Computed values

compound, space group, system, method, remark, result
V₃S₄, No. 176, "Cl-for-S substitution (Cl_{S}) (4-fold site), doped with 12.5% chlorine", r²SCAN+rVV10, -, average DOS within approximately ±0.4 eV of the Fermi level 0.386 states/eV per atom
Nb₃MoCo₈, No. 156, -, GGA-PBEsol, -, average DOS within approximately ±0.4 eV of the Fermi level 1.513 states/eV per atom; spin polarisation in the vicinity of the Fermi level -3.77 %; isotropic shear modulus μ (Hill approximation) 109.7 GPa; Young's modulus (Voigt–Reuss–Hill average) 287.7 GPa; elastic stiffness constant C11 422.0 GPa; elastic stiffness constant C12 154.9 GPa
PdTe2, P-3m1, -, HSE, -, average DOS within approximately ±0.4 eV of the Fermi level 0.356 states/eV per atom
Sc₄IrPd₃, No. 123, -, r²SCAN, -, average DOS within approximately ±0.4 eV of the Fermi level 0.603 states/eV per atom
TiTaNb₂Co₈, No. 115, "neutral Nb vacancy (VNb), supercell of 24 atoms", r²SCAN, doubtful, average DOS within approximately ±0.4 eV of the Fermi level 1.086 states/eV per atom; spin polarisation in the vicinity of the Fermi level -18.90 %; cell spin magnetic moment 22.34 μB; largest atomic spin magnetic moment 1.630 μB
FePd₆In, No. 123, -, r²SCAN+rVV10, -, average DOS within approximately ±0.4 eV of the Fermi level 0.651 states/eV per atom; spin polarisation in the vicinity of the Fermi level -17.06 %; largest atomic spin magnetic moment 3.605 μB
Th5Pb4, P63/mcm, "Sb substituting for Pb (9-fold site), 1 in 16", HSE, -, average DOS within approximately ±0.4 eV of the Fermi level 0.564 states/eV per atom
PdAu₂Ag₅, No. 55, "Ni-for-Ag substitution (NiAg) (site 1 of 3), doped with 10% nickel", r²SCAN, -, average DOS within approximately ±0.4 eV of the Fermi level 0.418 states/eV per atom
Ta₂Te₃, -, isolated sheet, TM, doubtful, average DOS within approximately ±0.4 eV of the Fermi level 0.374 states/eV per atom
Au₃Cu, No. 221, -, SG4, -, average DOS within approximately ±0.4 eV of the Fermi level 0.298 states/eV per atom
MnGaGe, No. 129, "Al-for-Ge substitution (AlGe), 1-in-8 replacement", HSE, -, average DOS within approximately ±0.4 eV of the Fermi level 0.264 states/eV per atom; spin polarisation in the vicinity of the Fermi level -5.05 %; cell spin magnetic moment 29.38 μB; largest atomic spin magnetic moment 3.990 μB
Ag₄Ga₄TeSSe₆, No. 1, -, HSE, -, average DOS within approximately ±0.4 eV of the Fermi level 0.096 states/eV per atom
TiNbWAl₉, No. 8, "neutral Al vacancy (VAl) (next to 8 Al, 1 Nb and 3 Ti), supercell of 36 atoms", DFT-LDA, -, average DOS within approximately ±0.4 eV of the Fermi level 0.360 states/eV per atom
Fe13Sn2Ge, P4/mmm, -, GGA-PBEsol, -, average DOS within approximately ±0.4 eV of the Fermi level 0.906 states/eV per atom; spin polarisation in the vicinity of the Fermi level -22.00 %; largest atomic spin magnetic moment 2.540 μB; alloy formation enthalpy from the Pm3̄m parent compounds Fe₁₃Ge₃ and Fe₁₃Sn₃ 8.794 meV per atom
Hf₃Te₂, No. 139, "vanadium-for-Hf substitution (10-fold site), 1-in-15 replacement", optB88-vdW, -, average DOS within approximately ±0.4 eV of the Fermi level 0.591 states/eV per atom
NiAl, No. 156, "Fe-for-Ni substitution (FeNi) (site 2 of 3), doped with 8.33% iron", rSCAN, -, average DOS within approximately ±0.4 eV of the Fermi level 0.552 states/eV per atom; spin polarisation in the vicinity of the Fermi level -24.31 %; cell spin magnetic moment 4.385 μB; largest atomic spin magnetic moment 3.065 μB
Hf2CrSi2, P4/mbm, -, GGA-PBEsol, -, average DOS within approximately ±0.4 eV of the Fermi level 0.548 states/eV per atom
SrCaRu₂O₆, No. 38, "H-for-O substitution (HO) (site 2 of 4), 1-in-18 replacement", HSE12s, -, average DOS within approximately ±0.4 eV of the Fermi level 0.250 states/eV per atom
CuTiGe, No. 139, "Al-for-Ge substitution (AlGe), 1-in-18 replacement", SG4, -, average DOS within approximately ±0.4 eV of the Fermi level 0.462 states/eV per atom
La2Pd5Zn2, P4/mmm, "Ba substituting for La (16-fold site), 1 in 8", GGA-PBEsol, -, average DOS within approximately ±0.4 eV of the Fermi level 0.403 states/eV per atom
Mg3Y3PdCuAl, P3, -, HSE12, -, average DOS within approximately ±0.4 eV of the Fermi level 0.557 states/eV per atom
TiMoSi4, C2/m, -, r²SCAN, -, average DOS within approximately ±0.4 eV of the Fermi level 0.430 states/eV per atom
TiNbRu2, P4/mmm, "Ta substituting for Nb, 1 in 8", optB88-vdW, "doubtful: the cells may differ in a second way, such as a distortion that only some of them made, so their differences needn't come from the stated change", average DOS within approximately ±0.4 eV of the Fermi level 0.793 states/eV per atom
Ni6Cu4Sn3Bi, Cm, -, HSE, -, average DOS within approximately ±0.4 eV of the Fermi level 0.325 states/eV per atom
WPt₃, No. 194, -, LAK, -, average DOS within approximately ±0.4 eV of the Fermi level 0.540 states/eV per atom
Pd₃Au₁₂In, No. 123, "Fe-for-Pd substitution (FePd) (site 1 of 2), 1-in-6 replacement", GGA-PBEsol, -, average DOS within approximately ±0.4 eV of the Fermi level 0.442 states/eV per atom; spin polarisation in the vicinity of the Fermi level -27.44 %; cell spin magnetic moment 3.223 μB; largest atomic spin magnetic moment 3.164 μB
EuAgP, P63/mmc, -, GGA-PBEsol, -, average DOS within approximately ±0.4 eV of the Fermi level 2.275 states/eV per atom; spin polarisation in the vicinity of the Fermi level 97.32 %; largest atomic spin magnetic moment 6.825 μB
Sn₆GeSi₃, No. 160, "neutral Sn vacancy (VSn) (site 1 of 6), supercell of 30 atoms", vdW-DF2, doubtful: a label or description may not fit the structure that was computed, average DOS within approximately ±0.4 eV of the Fermi level 0.273 states/eV per atom
Nb₄ZnC₂P, No. 187, -, HSEsol, -, average DOS within approximately ±0.4 eV of the Fermi level 0.253 states/eV per atom
PtPd₃, No. 139, "neutral H interstitial defect (Hᵢ), supercell of 32 atoms", GGA-PBEsol, -, average DOS within approximately ±0.4 eV of the Fermi level 1.584 states/eV per atom
RhPtCuAl, No. 216, "Ga-for-Pt substitution (GaPt), 1-in-8 replacement", HSE, -, average DOS within approximately ±0.4 eV of the Fermi level 0.183 states/eV per atom
BaLaSb, I4/mmm, "neutral N interstitial, 30-atom cell", rVV10, -, average DOS within approximately ±0.4 eV of the Fermi level 1.086 states/eV per atom